Crystal  Symmetry  System  experimental value  Functional  Remark  Result
TaNb2O6  P42/mnm  (001) surface, 17.5 Å film  -  SG4  doubtful: it includes the strain energy of another functional's geometry  specific surface energy 1.19 J m-2
Cu$_2$NiPd  R-3m, No. 166  (11-20) face, 6.5 Å thick film  -  HSE  -  density of states within about 0.2 eV of the Fermi energy 0.229 states/eV per atom; spin polarization P close to the Fermi level -7.41 %; maximum local spin moment 1.100 μB
ZrTiCoGe  Pmc21  -  -  r²SCAN  -  average distance from Ti to its 7 nearest neighbors 2.727 angstrom
HfLa$_2$MgO$_6$  -  (11-20)-cut slab, thickness ≈ 11 Å, S substituted for the outermost O  -  SG4  -  E$_{vac}$ − E$_{VBM}$ 6.84 eV
GaInNAs  Cm, No. 8  (010) face, 9.2 Å thick film  -  r²SCAN  -  mean NN distance 2.123 angstrom; film thickness (nucleus to nucleus) 8.731 angstrom; minimum atomic pair distance r$_{min}$ 1.848 angstrom
ZrGe$_3$  Cmcm, No. 63  (001) face, 11.5 Å thick film  -  DFT-LDA  doubtful: it includes the strain energy of another functional's geometry  specific surface energy 1.21 J m-2
gamma AlTi  -  Pb replacing Al (Pb$_{\mathrm{Al}}$), on 1 of 16 sublattice sites  -  MACE-MPA-0 (machine-learned potential)  -  ΔE$_{sub}$ 1.35 eV
2H-Au  -  (11-20) face, 5.7 Å thick film  -  r²SCAN  doubtful  density of states within about 0.2 eV of the Fermi energy 0.462 states/eV per atom
Co2NiAg  I4/mmm  Ir substituting for Co, 1 in 18  -  r²SCAN  -  density of states within about 0.4 eV of the Fermi energy 0.857 states/eV per atom; spin polarization P close to the Fermi level -69.01 %; net spin magnetization integrated over the cell 39.54 μB; maximum local spin moment 2.065 μB
Pt$_2$TaSSe$_5$  Cm, No. 8  neutral vacancy on the Pt sublattice (V$_{\mathrm{Pt}}$) (next to 1 S and 5 Se), 36-atom host supercell, chemical potentials taken from the elemental phases  -  rVV10  doubtful: a reported test of magnetic order or of stability may not show what is said of it  energy of formation 0.97 eV
Al$_2$Co$_3$Mn  P4/mmm, No. 123  (101) face, 5.4 Å thick film  -  GGA-PBEsol  -  workfunction 4.31 eV
Zn$_4$CdS$_2$Te$_3$  R3m, No. 160  -  -  DFT-LDA  doubtful: it includes the strain energy of another functional's geometry  formation energy -0.49 eV/atom
In$_2$TiHf$_9$  P4/mmm, No. 123  neutral interstitial H (H$_{\mathrm{i}}$), 24-atom host supercell  -  GGA-PBEsol  -  density of states within about 0.4 eV of the Fermi energy 1.005 states/eV per atom
TaPt2S2Se4  Cm  sheet, 2 layers  -  r²SCAN+D3(BJ)  -  density of states within about 0.2 eV of the Fermi energy 0.429 states/eV per atom
ZnAu$_{11}$Ba  C2/m, No. 12  In replacing Au (In$_{\mathrm{Au}}$) (next to 8 Au and 2 Zn), dopant: In, 9.09%  -  AM05  -  density of states within about 0.4 eV of the Fermi energy 0.262 states/eV per atom
Ag$_3$MnS$_4$  I-42m, No. 121  -  -  DFT-LDA  -  net spin moment 0.25 Bohr magnetons per atom
HgPbSSe  P3m1, No. 156  Ga replacing Pb (Ga$_{\mathrm{Pb}}$), on 1 of 9 sublattice sites  -  GGA-PBEsol  doubtful  ΔE$_{sub}$ 0.55 eV
InZrSeS  R3m, No. 160  (11-20) face, 5.4 Å thick film  -  PET-OMat-S (machine-learned potential)  -  specific surface energy 0.49 J m-2
A15 Nb$_3$Ge  Pm-3n, No. 223  Au replacing Nb (Au$_{\mathrm{Nb}}$), on 1 of 24 sublattice sites  -  r²SCAN  -  density of states within about 0.4 eV of the Fermi energy 0.820 states/eV per atom
In$_7$P$_6$Sb  Cm, No. 8  Pb replacing In (Pb$_{\mathrm{In}}$) (site 5 of 7), on 1 of 21 sublattice sites  -  HISS  doubtful  net spin magnetization integrated over the cell 0.500 μB; maximum local spin moment 0.106 μB
Ga$_6$Y$_2$La  P-31m, No. 162  -  -  r²SCAN  -  a 7.307 angstrom; unit-cell parameter c 4.258 angstrom
B-Ta2O5  C2/c  Ge substituting for Ta, 1 in 8  undoped Ta2O5 (phase not stated): band gap 4.2 eV (300 K)  revPBE0  doubtful  calculated widest gap in the density of states around E$_F$ 3.088 eV
ZnRh$_2$B  P2$_1$/m, No. 11  -  -  HSE  -  calculated band gap E$_g$ 0.00 eV
PoBiBr  P3m1, No. 156  -  -  MS0  doubtful: it includes the strain energy of another functional's geometry  formation energy -0.42 eV/atom